DFT results

With r2SCAN with spin–orbit coupling, we obtain for cubic Br6 Cs2 Ge1 Sr1 in Fm-3m, cubic a hole-band spin splitting of 0.00 meV, a coefficient α of the SOC-induced valence-band spin splitting of 0.00 eV Å, a conduction-electron spin splitting of 0.00 meV and a SOC-induced spin-splitting parameter α (conduction band) of 0.00 eV Å.

With r2SCAN with spin–orbit coupling, we obtain for fluorite cadmium difluoride in Fm-3m, cubic a hole-band spin splitting of 0.00 meV, a coefficient α of the SOC-induced valence-band spin splitting of 0.00 eV Å, a conduction-electron spin splitting of 0.00 meV and a SOC-induced spin-splitting parameter α (conduction band) of 0.00 eV Å.

With r2SCAN with spin–orbit coupling, we obtain for Hg3OCl4 in P213 a hole-band spin splitting of 7 meV, a coefficient α of the SOC-induced valence-band spin splitting of 0.13 eV Å and a conduction-electron spin splitting of 0.00 meV.

With r2SCAN with spin–orbit coupling, we obtain for NaCaScBr6 in P-31c a hole-band spin splitting of 0.00 meV, a coefficient α of the SOC-induced valence-band spin splitting of 0.00 eV Å, a conduction-electron spin splitting of 0.00 meV and a SOC-induced spin-splitting parameter α (conduction band) of 0.00 eV Å.

With r2SCAN with spin–orbit coupling, we obtain for BaMgGeS4 in Fdd2 a hole-band spin splitting of 0.00 meV and a conduction-electron spin splitting of 0.00 meV.

Calculations on tetragonal Cl1 F1 Yb1 in P4/nmm, tetragonal with r2SCAN with spin–orbit coupling yield a hole-band spin splitting of 0.00 meV, a coefficient α of the SOC-induced valence-band spin splitting of 0.00 eV Å, a conduction-electron spin splitting of 0.00 meV and a SOC-induced spin-splitting parameter α (conduction band) of 0.00 eV Å.

With r2SCAN with spin–orbit coupling, we obtain for monoclinic Cl1 Ga2 I1 Te2 in Cm, monoclinic a hole-band spin splitting of 8 meV, a coefficient α of the SOC-induced valence-band spin splitting of 0.38 eV Å and a conduction-electron spin splitting of 0.00 meV.

Calculations on MgV2O6 in Amm2 with r2SCAN with spin–orbit coupling yield a hole-band spin splitting of 0.00 meV and a conduction-electron spin splitting of 0.00 meV.

With r2SCAN with spin–orbit coupling, we obtain for rhombohedral Ag1 Br6 Li2 Sb1 in R3, rhombohedral a hole-band spin splitting of 16 meV, a coefficient α of the SOC-induced valence-band spin splitting of 0.18 eV Å, a conduction-electron spin splitting of 58 meV and a SOC-induced spin-splitting parameter α (conduction band) of 0.23 eV Å.

Calculations on monoclinic Cl1 H5 Rb6 in C2/m, monoclinic with r2SCAN with spin–orbit coupling yield a hole-band spin splitting of 0.00 meV, a coefficient α of the SOC-induced valence-band spin splitting of 0.00 eV Å, a conduction-electron spin splitting of 0.00 meV and a SOC-induced spin-splitting parameter α (conduction band) of 0.00 eV Å.

With r2SCAN with spin–orbit coupling, we obtain for monoclinic In1 S3 Si1 in C2/m, monoclinic a hole-band spin splitting of 0.00 meV, a coefficient α of the SOC-induced valence-band spin splitting of 0.00 eV Å, a conduction-electron spin splitting of 0.00 meV and a SOC-induced spin-splitting parameter α (conduction band) of 0.00 eV Å.

Calculations on monoclinic C3H9Br3P2 in P2_1/c, monoclinic with r2SCAN with spin–orbit coupling yield a hole-band spin splitting of 0.00 meV, a coefficient α of the SOC-induced valence-band spin splitting of 0.00 eV Å, a conduction-electron spin splitting of 0.00 meV and a SOC-induced spin-splitting parameter α (conduction band) of 0.00 eV Å.

Calculations on trigonal F6 Ga1 In1 Si1 in P3m1, trigonal with r2SCAN with spin–orbit coupling yield a hole-band spin splitting of 5 meV and a conduction-electron spin splitting of 87 meV.

With r2SCAN with spin–orbit coupling, we obtain for rhombohedral Na2 O7 Pb1 V2 in R32, rhombohedral a hole-band spin splitting of 0.00 meV, a conduction-electron spin splitting of 80 meV and a SOC-induced spin-splitting parameter α (conduction band) of 0.36 eV Å.

With r2SCAN with spin–orbit coupling, we obtain for triclinic H1 Na1 O7 P2 Zn1 in P-1, triclinic a hole-band spin splitting of 0.00 meV, a coefficient α of the SOC-induced valence-band spin splitting of 0.00 eV Å, a conduction-electron spin splitting of 0.00 meV and a SOC-induced spin-splitting parameter α (conduction band) of 0.00 eV Å.

With r2SCAN with spin–orbit coupling, we obtain for Zn4SiS6 in Cc a hole-band spin splitting of 0.00 meV and a conduction-electron spin splitting of 0.00 meV.

Calculations on rhombohedral C2 Ga1 K1 O6 in R-3, rhombohedral with r2SCAN with spin–orbit coupling yield a hole-band spin splitting of 0.00 meV, a coefficient α of the SOC-induced valence-band spin splitting of 0.00 eV Å, a conduction-electron spin splitting of 0.00 meV and a SOC-induced spin-splitting parameter α (conduction band) of 0.00 eV Å.

With r2SCAN with spin–orbit coupling, we obtain for orthorhombic Ba3 O1 Te2 in Pnma, orthorhombic a hole-band spin splitting of 0.00 meV, a coefficient α of the SOC-induced valence-band spin splitting of 0.00 eV Å, a conduction-electron spin splitting of 0.00 meV and a SOC-induced spin-splitting parameter α (conduction band) of 0.00 eV Å.

With r2SCAN with spin–orbit coupling, we obtain for cubic Ir1 Li1 Si1 Ti1 in F-43m, cubic a hole-band spin splitting of 14 meV, a coefficient α of the SOC-induced valence-band spin splitting of 0.14 eV Å and a conduction-electron spin splitting of 0.00 meV.

Calculations on monoclinic Br6 Cs2 Ga1 Y1 in P2_1/c, monoclinic with r2SCAN with spin–orbit coupling yield a hole-band spin splitting of 0.00 meV, a coefficient α of the SOC-induced valence-band spin splitting of 0.00 eV Å, a conduction-electron spin splitting of 0.00 meV and a SOC-induced spin-splitting parameter α (conduction band) of 0.00 eV Å.

With r2SCAN with spin–orbit coupling, we obtain for monoclinic C18H10Cl2N2 in P2_1/c, monoclinic a hole-band spin splitting of 0.00 meV, a coefficient α of the SOC-induced valence-band spin splitting of 0.00 eV Å, a conduction-electron spin splitting of 0.00 meV and a SOC-induced spin-splitting parameter α (conduction band) of 0.00 eV Å.

With r2SCAN with spin–orbit coupling, we obtain for Sn3PS4Cl3 in R3 a hole-band spin splitting of 20 meV, a coefficient α of the SOC-induced valence-band spin splitting of 0.10 eV Å and a conduction-electron spin splitting of 110 meV.

With r2SCAN with spin–orbit coupling, we obtain for monoclinic O6 Rb3 Sr2 Ta1 in C2/m, monoclinic a hole-band spin splitting of 0.00 meV, a coefficient α of the SOC-induced valence-band spin splitting of 0.00 eV Å, a conduction-electron spin splitting of 0.00 meV and a SOC-induced spin-splitting parameter α (conduction band) of 0.00 eV Å.

With r2SCAN with spin–orbit coupling, we obtain for Tl2PbHfS4 in C2/c a hole-band spin splitting of 0.00 meV, a coefficient α of the SOC-induced valence-band spin splitting of 0.00 eV Å, a conduction-electron spin splitting of 0.00 meV and a SOC-induced spin-splitting parameter α (conduction band) of 0.00 eV Å.